DFT results

clean Si(100)-p(2×2) with buckled dimers, surface Si atom (bonded to 3 Si, and to O of the adsorbate; 0.4 Å below the adsorbate-free surface's top heavy atom) beside intact adsorbed acetic acid, adsorbed at an areal density of 0.85/nm² by r2SCAN+rVV10 → min. Si-Si bond distance 2.34 Å, longest Si–Si bond length 2.35 Å, Si–O(ads) bond length 1.70 Å